Computed values

crystal & symmetry & theory & calculated band gap [eV] & measured \\
\hline
MgTi2MnIr2Ga2 & P-4m2 & r2SCAN meta-GGA & 0.00 & - \\
Ba6RhPdAg2 & P21/c & r2SCAN meta-GGA & 0.00 & - \\
K7Au5O2 & Immm & r2SCAN meta-GGA & 0.92 & - \\
C13H8Br2ClNO & P-1 & HSE06 hybrid DFT & 2.91 & - \\
K2Cu2PdSe4 & C2/m & HSE06 hybrid DFT & 0.00 & - \\
Na2Ni5O10 & P-1 & HSE06 hybrid DFT & 1.96 & - \\
NH4NaSO4·2H2O & P212121 & HSE06 hybrid DFT & 7.03 & - \\
K2Cu2ThTe4 & C2/m & HSE06 hybrid DFT & 0.94 & - \\
FeNiRh2 & I-4m2 & r2SCAN meta-GGA & 0.00 & - \\
Cs6Po2O & P-3m1 & HSE06 hybrid DFT & 2.32 & - \\
Cs3ThU3Se8 & R-3m & r2SCAN+rVV10 & 0.00 & - \\
Na4P2Se6 & Cmce & HSE06 hybrid DFT & 2.92 & - \\
MgThUO6 & P-31c & HSE06 hybrid DFT & 3.74 & - \\
Pt3Cd2Ga & R-3m & r2SCAN meta-GGA & 0.00 & - \\
CsCuHgS2 & P2/c & HSE06 hybrid DFT & 2.60 & - \\
SrPb2MnBr8 & P2/m & HSE06 hybrid DFT & 3.87 & - \\
Pd6Sn2Ge & P-62m & HSE06 hybrid DFT & 0.00 & - \\
K2HgBr2Cl2 & Pbam & HSE06 hybrid DFT & 3.28 & - \\
RbTl2InCl6 & R-3 & HSE06 hybrid DFT & 4.82 & - \\
ullmannite-type PdSbTe & - & HSE06 hybrid DFT & 0.00 & PdSbTe (cobaltite type): band gap 0 eV (a metal, no gap) \\
HfSn2 & P6222 & r2SCAN meta-GGA & 0.00 & - \\
Ca2Pt3GaAl4 & P-4m2 & r2SCAN meta-GGA & 0.00 & - \\
Bi2Cu2O2TeS & P4mm & GW (G0W0 from HSE06) & 0.73 & - \\
CsK2PuCl6 & R3 & r2SCAN+U & 2.06 & - \\
CdFeTi(PO4)3 & R3c & r2SCAN+U & 2.91 & - \\
IrBr2Cl2 & P2/m & HSE06 hybrid DFT & 0.39 & - \\
KGaHfCl6 & P-31c & HSE06 hybrid DFT & 3.95 & - \\
Na2Pb3ThS6 & C2/m & HSE06 hybrid DFT & 2.66 & - \\
C15H18O2 & P-1 & r2SCAN+rVV10 & 2.76 & - \\
Li2PbPaBr8 & P-1 & HSE06 hybrid DFT & 3.22 & - \\
Ag2BrCl4 & C2/m & HSE06 hybrid DFT & 0.46 & - \\
RbPbSbBr6 & P312 & HSE06 hybrid DFT & 3.39 & - \\